Computed values

When the reaction CpH* → (Cp)* + H* on Ni-terminated δ-Ni2Si(100) (axes b < a < c) precovered with 15.3 Si per nm² (1.05 nm² cell) is calculated with RPBE//rev-vdW-DF2 (remark: the surface itself rearranges), the reverse activation barrier from the separately adsorbed products is 0.81 eV.